a-InGaZnO$_4$ obtained at a quenching rate of 3 K ps⁻¹, O atom (bonded to 1 In, 1 Ga and 1 Zn; 2.61 Å from the defect) at interstitial H (charge -1; as a hydroxyl; nearest metals Zn at 2.2 Å, In at 2.6 Å, Ga at 2.6 Å, In at 2.7 Å and In at 2.8 Å) by DFT-r2SCAN (remark: such values missed their lab check; a learned potential made the glass; metals trap two of the electrons, and in HSE06 such forms are almost never as stable as charge +1; includes a lasting rearrangement of the glass) => NQCC C_Q for ¹⁷O 4.82 MHz, η (EFG) 0.26